Simulation summary

crystal  space group  system  functional  remark  result
Sc4Se3STe2  C2  +2% biaxial strain in the (010) plane, other dimensions held  PBEsol  doubtful  mean clamped-ion dielectric constant 11.31; directionally averaged long-wavelength refractive index 3.363
Cr₇Ge  Pm3̄  +0.5% (001) biaxial strain  PBEsol  -  electronic DOS in a window of about ±0.2 eV centered on the Fermi energy 0.913 states/eV per atom; E(ε) − E(0) 0.998 meV/atom; mean biaxial stress (tension positive) 2.669 GPa